Calculated properties

Within DFT-HSE06, a (100) slab of tetragonal Ti4MoC4 in #87 (10.1 Å film) (remark: doubtful: it includes the strain energy of another functional's geometry) is found to have a surface energy per unit area of 2.7 J m⁻².
Within DFT-PBEsol, the (101) surface of Sc2RuZn2 in I4/mmm (9.4 Å film) is found to have a surface energy per unit area of 1.8 J m⁻².
Within r2SCAN+rVV10, a (110) slab of cubic MnAu2Zn in #225 (4.4 Å film) is found to have a surface energy per unit area of 1.2 J m⁻².
Within optB88-vdW, a (110) slab of cubic TaMn in #221 (6.4 Å film) (remark: doubtful: it includes the strain energy of another functional's geometry) is found to have a surface energy per unit area of 3.2 J m⁻².
A (110) slab of tetragonal V4Cr5 in #139 (12.2 Å film) was studied in DFT-PBEsol, where its surface energy per unit area equals 3.1 J m⁻².
Within PET-OMat-S (machine-learned potential), a (10-10) slab of trigonal BaZrPd2Sb2 in #164 (11.8 Å film) is found to have a surface energy per unit area of 0.9 J m⁻².
Within DFT-r2SCAN, a (110) slab of tetragonal Nb5VW4 in #123 (9.0 Å film) is found to have a surface energy per unit area of 2.7 J m⁻².
A (001) slab of monoclinic Au5Ag2 in #15 (14.9 Å film) was studied in HISS (remark: doubtful: it includes the strain energy of another functional's geometry), where its surface energy per unit area equals 1.0 J m⁻².
Within DFT (LDA), a (11-20) slab of hexagonal CrN in #194 (5.3 Å film) (remark: doubtful: it includes the strain energy of another functional's geometry) is found to have a surface energy per unit area of 3.2 J m⁻².
A (010) slab of orthorhombic TaNb2Mo3 in #65 (6.9 Å film) was studied in DFT-HSE06 (remark: doubtful: it includes the strain energy of another functional's geometry), where its surface energy per unit area equals 2.9 J m⁻².
Within DFT-PBEsol, a (001) slab of orthorhombic PtSi in #62 (5.9 Å film) is found to have a surface energy per unit area of 1.7 J m⁻².
Within DFT-r2SCAN, a (100) slab of monoclinic Nb2NiGe2 in #12 (4.3 Å film) is found to have a surface energy per unit area of 1.8 J m⁻².
A (010) slab of orthorhombic KNa2P in #59 (9.6 Å film) was studied in DFT-HSE06, where its surface energy per unit area equals 0.3 J m⁻².
Within DFT-r2SCAN, a (100) slab of tetragonal SrPdZnGe2 in #119 (8.5 Å film) is found to have a surface energy per unit area of 1.0 J m⁻².
Within DFT-PBEsol, a (11-20) slab of trigonal Co3PtNi2 in #156 (6.4 Å film) is found to have a surface energy per unit area of 2.5 J m⁻².
A (110) slab of orthorhombic Ba2MgBi2 in #36 (19.2 Å film) was studied in DFT-r2SCAN, where its surface energy per unit area equals 0.7 J m⁻².
A (010) slab of orthorhombic Cu5Zn6 in #71 (9.4 Å film) was studied in DFT-HSE06 (remark: doubtful: it includes the strain energy of another functional's geometry), where its surface energy per unit area equals 1.3 J m⁻².
Within PET-MAD-S 1.6 (machine-learned potential), a (100) slab of tetragonal Zr2PdH2 in #139 (7.9 Å film) is found to have a surface energy per unit area of 1.8 J m⁻².
Within DFT-PBEsol, a (11-20) slab of trigonal Ge3SeTe2 in #156 (8.2 Å film) is found to have a surface energy per unit area of 0.3 J m⁻².
Within HSEsol, the (110) surface of Hf3Mn2Pd in P4/mmm (4.5 Å film) (remark: doubtful: it includes the strain energy of another functional's geometry) is found to have a surface energy per unit area of 1.5 J m⁻².
Within r2SCAN-L, a (100) slab of monoclinic Ba3Pd7In2 in #12 (9.4 Å film) (remark: doubtful: it includes the strain energy of another functional's geometry) is found to have a surface energy per unit area of 0.8 J m⁻².
Within DFT-r2SCAN, a (11-20) slab of hexagonal CePdSb in #194 (9.1 Å film) (remark: doubtful: it includes the strain energy of another functional's geometry) is found to have a surface energy per unit area of 1.2 J m⁻².
Within PET-OMat-S (machine-learned potential), a (001) slab of orthorhombic Mg2LaY2 in #63 (5.5 Å film) is found to have a surface energy per unit area of 0.8 J m⁻².
Within TM, a (001) slab of cubic YPo in #225 (6.2 Å film) (remark: doubtful: it includes the strain energy of another functional's geometry) is found to have a surface energy per unit area of 0.2 J m⁻².
A (110) slab of orthorhombic Rb2TeSe2 in #36 (6.3 Å film) was studied in MACE-MPA-0+D3(BJ) (machine-learned potential), where its surface energy per unit area equals 0.3 J m⁻².
Within r2SCAN+rVV10, a (11-20) slab of hexagonal Co3Zn in #187 (3.8 Å film) (remark: doubtful: it includes the strain energy of another functional's geometry) is found to have a surface energy per unit area of 2.4 J m⁻².
Within r2SCAN+SOC, a (11-20) slab of hexagonal TiAuAl in #187 (4.3 Å film) (remark: doubtful: it includes the strain energy of another functional's geometry) is found to have a surface energy per unit area of 1.7 J m⁻².
A (001) slab of tetragonal Au5Sn4 in #87 (8.1 Å film) was studied in DFT-HSE06 (remark: doubtful: it includes the strain energy of another functional's geometry), where its surface energy per unit area equals 0.5 J m⁻².
Within DFT-PBEsol, the (11-20) surface of corundum-type V2O3 in R-3c (7.2 Å film) (remark: doubtful: the cells may be in different spin or electronic states, so their differences needn't come from the stated change) is found to have a surface energy per unit area of 1.5 J m⁻².
A (110) slab of cubic FeSi2 in #225 (5.7 Å film) was studied in PET-OMAD-S (machine-learned potential), where its surface energy per unit area equals 1.8 J m⁻².
A (11-20) slab of trigonal TiRhZn in #164 (4.3 Å film) was studied in DFT-r2SCAN, where its surface energy per unit area equals 1.7 J m⁻².
The (100) surface of MgZn2O3 in Pmn21 (9.7 Å film) was studied in vdW-DF3-opt1 (remark: doubtful: it includes the strain energy of another functional's geometry), where its surface energy per unit area equals 1.3 J m⁻².